DFT results

compound  system  method  remark  Arrhenius activation energy of molecular desorption (250 °C) [eV]  log10 of the rate constant of molecular desorption in s⁻¹ (150 °C)  log10 of the rate constant of molecular desorption in s⁻¹ (250 °C)
amorphous SiO2 surface with an OH density of 4.1 nm⁻²  Hf(NO3)4 adsorbed on a full inhibitor layer of (dimethylamino)trimethylsilane (bound by SiMe3(NMe2) + H* → SiC3H9* + C2H7N; 2.8 per nm²), less one molecule per cell,, 1.45 nm² cell  transition-state theory on HSE06-D3(BJ)//r2SCAN+rVV10  not checked against measurements; one patch of a glass that a learned potential made; the slab has a lower form; with estimated vibrations  0.80  10.7  12.5